Simulation summary

LiPdPtZn (I4/mmm) was studied in r2SCAN+rVV10, where its compression modulus equals 149 GPa.
La$_2$FeN$_3$ (Immm) was studied in r²SCAN, where its compression modulus equals 156 GPa.
TlYbS$_2$ (R$\bar{3}$m) was studied in r²SCAN, where its compression modulus equals 48 GPa.
Sc$_2$MgAu$_4$Al$_2$ (Amm2) (spin polarisation off) was studied in r²SCAN, where its compression modulus equals 102 GPa.
Within r²SCAN, Np$_2$Ti (P6/mmm) is found to have a compression modulus of 64 GPa.
LaNi$_2$Sn$_2$ (P2$_1$/m) (spin polarisation off) was studied in r²SCAN, where its compression modulus equals 101 GPa.
Within r2SCAN+rVV10, ReOCl$_2$ (C2/m) is found to have a compression modulus of 55 GPa.
EuZrS$_3$ (Pnma) was studied in r²SCAN, where its compression modulus equals 75 GPa.
Within r²SCAN, CdPa2O6 (I41/amd) is found to have a compression modulus of 112 GPa.
CdZrO$_3$ (R3c) was studied in r²SCAN, where its compression modulus equals 177 GPa.
9R-BaGeO$_3$ was studied in r²SCAN, where its compression modulus equals 128 GPa.
Within r²SCAN, TaVCo (Cmcm) is found to have a compression modulus of 220 GPa.
Within r2SCAN+rVV10, Bi2MgTe4 (R-3m) is found to have a compression modulus of 32 GPa.
Within r2SCAN+rVV10, KNaO (P4/nmm) is found to have a compression modulus of 45 GPa.
PrFe$_4$Si$_2$ (Cmmm) was studied in GGA-PBE, where its compression modulus equals 103 GPa.
Ru$_2$Ga$_3$ (I4/mmm) (spin polarisation off) was studied in r²SCAN, where its compression modulus equals 192 GPa.